compound; space group; case; method; remark; result
LaLuCN₂O₂; P3m1, No. 156; -; PBEsol; doubtful; reciprocal of the direction-averaged inverse hole effective mass 1.504 m_e
ScSnO2; R-3m; -; r2SCAN; -; "average DOS within approximately ±0.2 eV of the Fermi level 0.098 states/eV per atom; direction-averaged Drude plasma frequency 6.041 eV; bare in-plane plasma frequency ωp,ab 7.359 eV; intraband plasma energy for polarisation parallel to the c axis 1.076 eV; (ρλ)_avg over directions 18.80 10⁻¹⁶ Ω m²; in-plane ρλ product 12.67 10⁻¹⁶ Ω m²"
ordered Mg₀.₆Zn₀.₄O; I4/mmm, No. 139; at 3 GPa; GW (G0W0 from PBEsol); -; calculated direct band gap 5.201 eV
SrIrZnGa; R3m, No. 160; -; PBEsol; -; electron-phonon resistivity at 300 K 36 μΩ-cm
ordered FrRb₃Te₀.₅Se₁.₅; Fmm2, No. 42; -; MS0; -; me* 0.33 m_e
trigonal barium disilicide; -; -1.6% uniaxial strain along [11-20]; PBEsol; -; "e-ph coupling constant 0.404; electron mean free path at 300 K 8.113 nm"
Ru₂CoAl₃; P4/mmm, No. 123; -; HSE12; -; "average DOS within approximately ±0.2 eV of the Fermi level 0.311 states/eV per atom; Hill shear modulus 132.3 GPa; polycrystalline Young's modulus (Hill) 329.2 GPa; elastic modulus C11 386.0 GPa; elastic modulus C12 98.95 GPa; elastic modulus C13 141.6 GPa"
ordered RbSbS₀.₅Te₀.₅Se; P1, No. 1; -; DD-PBE0; -; calculated band gap 2.3 eV